Relaxed structures from a DFT study of the etch step (*Ge)SiH3 → *GeH + SiH2(g) (SiH2 leaving) on Ge(111), with one H on each top Ge atom

They can include metastable forms, forms that only their symmetry keeps from distorting, and reference structures, such as a clean host or a free molecule. Many lattices were held, and may come from another functional. Learned potentials proposed many of the starting structures, and made any amorphous part.

A slab (54 Ge, 20 H and 1 Si atoms), relaxed in r2SCAN+rVV10 with the first 27 atoms held:
75
Lattice="11.9997 0 0 -5.9999 10.3921 0 0 0 25" pbc="T T F"
H 0 0 6
H 4 0 6
H 8 0 6
H -2 3.464 6
H 2 3.464 6
H 6 3.464 6
H -4 6.928 6
H 0 6.928 6
H 4 6.928 6
Ge 0 0 7.541
Ge 4 0 7.541
Ge 8 0 7.541
Ge -2 3.464 7.541
Ge 2 3.464 7.541
Ge 6 3.464 7.541
Ge -4 6.928 7.541
Ge 0 6.928 7.541
Ge 4 6.928 7.541
Ge 0 2.309 8.358
Ge 4 2.309 8.358
Ge 8 2.309 8.358
Ge -2 5.773 8.358
Ge 2 5.773 8.358
Ge 6 5.773 8.358
Ge -4 9.237 8.358
Ge 0 9.237 8.358
Ge 4 9.237 8.358
Ge -0.001 2.309 10.796
Ge 3.999 2.309 10.796
Ge 8.001 2.313 10.797
Ge -1.999 5.775 10.797
Ge 2 5.775 10.795
Ge 6.001 5.774 10.796
Ge -3.999 9.236 10.795
Ge 0 9.24 10.796
Ge 3.999 9.237 10.795
Ge 2.001 1.154 11.612
Ge 6.002 1.155 11.615
Ge 10 1.153 11.615
Ge 0.002 4.619 11.615
Ge 4.001 4.618 11.612
Ge 8.002 4.621 11.618
Ge -1.997 8.083 11.616
Ge 2 8.083 11.614
Ge 6.002 8.082 11.611
Ge 2.004 1.155 14.055
Ge 6.003 1.152 14.059
Ge 10.004 1.152 14.06
Ge 0.004 4.617 14.059
Ge 4.003 4.622 14.056
Ge 8.004 4.618 14.062
Ge -1.995 8.082 14.06
Ge 2.011 8.078 14.058
Ge 6.001 8.078 14.053
Ge -1.994 3.461 14.844
Ge 2.006 3.463 14.843
Ge 6.003 3.462 14.843
Ge -3.996 6.928 14.844
Ge 0.008 6.926 14.843
Ge -5.993 10.388 14.839
Ge -1.997 10.391 14.844
Ge 2.005 10.387 14.845
Ge 4.008 6.925 14.868
H -1.99 3.459 16.395
H 2.008 3.456 16.394
H 6.006 3.456 16.394
H -3.992 6.931 16.394
H 0.006 6.926 16.394
H -5.985 10.389 16.389
H -1.995 10.39 16.394
H 2.003 10.389 16.395
Si 4.037 6.926 17.245
H 5.231 6.189 17.73
H 4.091 8.323 17.746
H 2.813 6.269 17.768

A slab (54 Ge, 20 H and 1 Si atoms), relaxed in r2SCAN+rVV10 with the first 27 atoms held:
75
Lattice="11.9997 0 0 -5.9999 10.3921 0 0 0 25" pbc="T T F"
H 0 0 6
H 4 0 6
H 8 0 6
H -2 3.464 6
H 2 3.464 6
H 6 3.464 6
H -4 6.928 6
H 0 6.928 6
H 4 6.928 6
Ge 0 0 7.541
Ge 4 0 7.541
Ge 8 0 7.541
Ge -2 3.464 7.541
Ge 2 3.464 7.541
Ge 6 3.464 7.541
Ge -4 6.928 7.541
Ge 0 6.928 7.541
Ge 4 6.928 7.541
Ge 0 2.309 8.358
Ge 4 2.309 8.358
Ge 8 2.309 8.358
Ge -2 5.773 8.358
Ge 2 5.773 8.358
Ge 6 5.773 8.358
Ge -4 9.237 8.358
Ge 0 9.237 8.358
Ge 4 9.237 8.358
Ge 0.003 2.307 10.797
Ge 4.002 2.309 10.796
Ge 8.002 2.308 10.797
Ge -1.998 5.769 10.797
Ge 2 5.772 10.796
Ge 6.003 5.772 10.797
Ge -3.998 9.236 10.798
Ge -0.001 9.237 10.798
Ge 4.002 9.236 10.796
Ge 2.005 1.153 11.614
Ge 6.003 1.153 11.615
Ge 10.003 1.152 11.615
Ge 0.004 4.616 11.617
Ge 4.003 4.618 11.611
Ge 8.003 4.616 11.618
Ge -1.998 8.077 11.614
Ge 2.003 8.081 11.611
Ge 6.002 8.08 11.614
Ge 6.005 1.149 14.058
Ge 10.005 1.15 14.058
Ge 2.005 1.15 14.057
Ge 0.004 4.615 14.061
Ge 4.004 4.617 14.055
Ge 8.004 4.614 14.062
Ge -1.996 8.078 14.057
Ge 2.012 8.074 14.055
Ge 5.998 8.075 14.059
Ge -1.995 3.458 14.844
Ge 2.006 3.459 14.844
Ge 6.004 3.458 14.844
Ge -3.996 6.924 14.844
Ge 0.007 6.925 14.841
Ge -5.993 10.385 14.842
Ge -1.994 10.386 14.841
Ge 2.007 10.384 14.842
Ge 4.005 6.919 14.871
H 0.016 0.006 16.392
H 6.012 3.45 16.395
H -1.991 3.457 16.394
H 2.011 3.456 16.395
H -3.995 6.924 16.396
H 0.001 6.925 16.392
H -1.991 10.382 16.392
H 2.013 10.382 16.393
Si 4.008 6.917 17.252
H 4.896 5.839 17.754
H 2.631 6.688 17.757
H 4.498 8.224 17.755
